LAK gives interstitial O in a stack of amorphous Al2O3 between Mo(110) electrodes (3.3 Å inside the electrode from interface 1, 8.9×10¹³ per cm²) (remark: one site in one model; unstable Bader basins) a Bader charge of the O atom of -1.31 e.
LAK predicts that substitutional O_N in the a-HfO₂-based stack between TiN(111) electrodes, O excess 5.2 nm⁻² (electrode site coordinated to 6 Ti, 1.1 Å in from interface 1, density per area 8.6×10¹³ cm⁻²) (remark: one site in one model) has a Bader charge of the O atom of -1.50 e.
r2SCAN predicts that O replacing N in the TaN(001)/m-HfO₂(001)/TaN(001) MIM stack (at interface 1 in the electrode's terminating plane, bound to 5 Ta, defect density 7.5×10¹³ per cm²) (remark: one site in one model; unstable Bader basins) has a Bader charge of the O atom of -1.37 e.
PBEsol predicts that interstitial O in a stack of amorphous HfO2 between Ru(0001) electrodes (3.5 Å inside the electrode from interface 1, 10.5×10¹³ per cm²) (remark: one site in one model) has a Bader charge of the O atom of -0.94 e.
HSE06 predicts that O adatom on freestanding monolayer 1T-SnSe₂ (remark: the same atoms are lower as another defect; such sites, shapes and spins missed their lab check) has a Bader charge of the O atom (charge +1) of -1.06 e, a net spin moment (charge 0) of 0.0 μB, a distance from the O atom to its nearest neighbour, Se (charge 0) of 1.73 Å, a height of the O atom above the sheet's outer atomic plane (charge 0) of 0.20 Å and a Bader charge of the O atom (charge 0) of -1.11 e.
r2SCAN predicts that O on N's site in ScAl7N8 in Cm (an ordered alloy, on the 2a site with 3 Al + 1 Sc neighbours at a mean 1.92 Å) has a Bader charge of the O atom (defect charge +1) of -1.71 e.
LAK predicts that O on N's site in a stack of orthorhombic Hf0.5Zr0.5O2 between TiN(111) electrodes with 5.6 more O per nm² (electrode site coordinated to 6 Ti, 3.5 Å in from interface 1, density per area 6.3×10¹³ cm⁻²) (remark: one site in one model) has a Bader charge of the O atom of -1.47 e.
HSE06 gives oxygen substituting for boron next to an adsorbed hydrogen atom in suspended monolayer h-BN (remark: the same atoms are lower as another defect; such sites, shapes and spins missed their lab check) a Bader charge of the O atom (charge -1) of -0.44 e, a distance from the H atom to its nearest neighbour, N (charge -1) of 1.05 Å, a Bader charge of the H atom (charge -1) of 0.52 e, a net spin moment (charge -2) of 0.0 μB, a distance from the O atom to its nearest neighbour, N (charge -2) of 1.35 Å and a Bader charge of the O atom (charge -2) of -0.75 e.